At the DFT (r2SCAN) level, S at the fcc Cu Σ13 (510)[001] symmetric tilt boundary (solute coverage of one atom per 0.98 nm²) (remark: only its sign was checked against measurements) shows a Rice-Wang strengthening energy per solute atom (positive = strengthening, negative = embrittling), solute in its most stable site on either fracture surface of -1.70 eV and a ΔW_sep (solute at its lowest-energy fracture-surface site) of -0.28 J m⁻². According to DFT (r2SCAN), the Nb-doped (10-11)[1-210] symmetric tilt GB in hcp Ru (solute coverage of one atom per 0.66 nm²) (remark: only its sign was checked against measurements) has a Rice-Wang strengthening energy per solute atom (positive = strengthening, negative = embrittling), solute in its most stable site on either fracture surface of -0.05 eV and a ΔW_sep (solute at its lowest-energy fracture-surface site) of -0.01 J m⁻². According to DFT (PBEsol), P at the Σ19 symmetric tilt grain boundary of bcc Mo with boundary plane (116) and tilt axis [1-10] (solute coverage of one atom per 0.61 nm²) (remark: only its sign in r2SCAN was checked against measurements) has a change in Griffith work of interfacial separation per solute atom (Rice-Wang, negative if embrittling), solute kept at the site where cleavage finds it of -0.38 eV.